compound & symmetry & system & method & strain along the (0001) plane normal [%] \\
\hline
HfFe2SrO6 & R3 & under biaxial strain of +1% in the (0001) plane & r2SCAN & -0.843 \\
MoWSe2Te2 & P3m1 & under biaxial strain of +1.5% in the (0001) plane & PBE+D3(BJ) & -0.620 \\